compound & symmetry & theory & electronic DOS in a window of about ±0.2 eV centered on the Fermi energy [states/eV per atom] & avg. Fermi velocity v$_{F}$ [10⁵ m/s] \\
\hline
TaPtAl$_{2}$ & I4/mmm, no. 139 & r²SCAN & 0.531 & 3.784 \\